Q: What does PBEsol (partly with r2SCAN force constants) + T-matrix and Boltzmann transport give for the Fe interstitial (Fe_i) in corundum (aluminum(III) oxide) (charge +3, 1 unpaired electron, no free-carrier scattering, 1e20 defects/cm³) (remark: the same calculation in r2SCAN missed its lab check on dopants that give free carriers; the defect's scattering is probably a little low; leaves out scattering by the defect's spin or reorientation; sensitive to a small gap between the defect's levels)?
A: The mean phonon-defect scattering rate from the force-constant change alone (2 THz) is 2.8 ns⁻¹, the mean phonon-defect scattering rate from the force-constant change alone (3 THz) is 15 ns⁻¹, the mean phonon-defect scattering rate from the force-constant change alone (4 THz) is 46 ns⁻¹, the mean phonon-defect scattering rate from the force-constant change alone (6 THz) is 220 ns⁻¹, the mean phonon-defect scattering rate from the force-constant change alone (8 THz) is 220 ns⁻¹ and the mean phonon-defect scattering rate from the force-constant change alone (12 THz) is 240 ns⁻¹.

Task: estimate the PBEsol (partly with r2SCAN force constants) + T-matrix and Boltzmann transport result for Fe on In's site in bixbyite In2O3 in Ia-3 (S6-symmetric In site, charge +1, 4 unpaired electrons, no free-carrier scattering, 1e20 defects/cm³) (remark: the same calculation in r2SCAN missed its lab check on dopants that give free carriers; the defect's scattering is probably a little low; leaves out scattering by the defect's spin or reorientation; the change in the bonds probably reaches beyond the atoms calculated).
Answer: mean phonon-defect scattering rate from the force-constant change alone (0.5 THz) 0.041 ns⁻¹, mean phonon-defect scattering rate from the force-constant change alone (1 THz) 0.59 ns⁻¹, mean phonon-defect scattering rate from the force-constant change alone (1.5 THz) 2.8 ns⁻¹, mean phonon-defect scattering rate from the force-constant change alone (2 THz) 11 ns⁻¹, mean phonon-defect scattering rate from the force-constant change alone (3 THz) 64 ns⁻¹ and mean phonon-defect scattering rate from the force-constant change alone (4 THz) 65 ns⁻¹

Task: estimate the HSE06 (partly with r2SCAN force constants) + T-matrix and Boltzmann transport result for substitutional Sr (Sr_Ge) in germanium (charge -2, Sr relaxed off the site, like an interstitial beside a vacancy, no free-carrier scattering, 1e20 defects/cm³) (remark: the same calculation in r2SCAN missed its lab check on dopants that give free carriers; from a small supercell, whose images affect the defect strongly; rough, as an atom is too loosely held to be harmonic).
Answer: mean phonon-defect scattering rate from the force-constant change alone (0.5 THz) 0.91 ns⁻¹, mean phonon-defect scattering rate from the force-constant change alone (1 THz) 8.8 ns⁻¹, mean phonon-defect scattering rate from the force-constant change alone (1.5 THz) 64 ns⁻¹, mean phonon-defect scattering rate from the force-constant change alone (2 THz) 140 ns⁻¹, mean phonon-defect scattering rate from the force-constant change alone (3 THz) 110 ns⁻¹ and mean phonon-defect scattering rate from the force-constant change alone (4 THz) 54 ns⁻¹

Task: estimate the r2SCAN + T-matrix and Boltzmann transport result for the H interstitial (H_i) in zinc telluride (charge -1, no free-carrier scattering, 1e20 defects/cm³) (remark: this method missed its lab check on dopants that give free carriers; the defect's scattering is probably a little low; rough, as an atom is too loosely held to be harmonic).
Answer: mean phonon-defect scattering rate from the force-constant change alone (0.5 THz) 1.2 ns⁻¹, mean phonon-defect scattering rate from the force-constant change alone (1 THz) 38 ns⁻¹, mean phonon-defect scattering rate from the force-constant change alone (1.5 THz) 50 ns⁻¹ and mean phonon-defect scattering rate from the force-constant change alone (2 THz) 59 ns⁻¹

Q: What does HSE06 (partly with r2SCAN force constants) + T-matrix and Boltzmann transport give for Ta on C's site in 4H-SiC in P63mc (4H polytype, quasi-cubic (k) C site, charge +2, 1 unpaired electron, Ta relaxed off the site, no free-carrier scattering, 1e20 defects/cm³) (remark: the same calculation in r2SCAN missed its lab check on dopants that give free carriers; the defect's scattering is probably a little low; leaves out scattering by the defect's spin or reorientation; from a small supercell, whose images affect the defect strongly)?
A: The mean phonon-defect scattering rate from the force-constant change alone (2 THz) is 0.43 ns⁻¹, the mean phonon-defect scattering rate from the force-constant change alone (3 THz) is 2.4 ns⁻¹, the mean phonon-defect scattering rate from the force-constant change alone (4 THz) is 9.6 ns⁻¹, the mean phonon-defect scattering rate from the force-constant change alone (6 THz) is 160 ns⁻¹, the mean phonon-defect scattering rate from the force-constant change alone (8 THz) is 190 ns⁻¹ and the mean phonon-defect scattering rate from the force-constant change alone (12 THz) is 220 ns⁻¹.

Q: What does r2SCAN + T-matrix and Boltzmann transport give for substitutional Te (Te_Si) in elemental silicon (neutral, 1e20 defects/cm³) (remark: this method missed its lab check; rough, as its electronic state depends on the k-points; sensitive to a small gap between the defect's levels)?
A: The mean phonon-defect scattering rate from the force-constant change alone (1 THz) is 0.33 ns⁻¹, the mean phonon-defect scattering rate from the force-constant change alone (1.5 THz) is 2.0 ns⁻¹, the mean phonon-defect scattering rate from the force-constant change alone (2 THz) is 8.5 ns⁻¹, the mean phonon-defect scattering rate from the force-constant change alone (3 THz) is 190 ns⁻¹, the mean phonon-defect scattering rate from the force-constant change alone (4 THz) is 130 ns⁻¹ and the mean phonon-defect scattering rate from the force-constant change alone (6 THz) is 94 ns⁻¹.